Task: estimate the r²SCAN result for Sc6ReO12 (space group R-3).
Answer: bulk modulus 179 GPa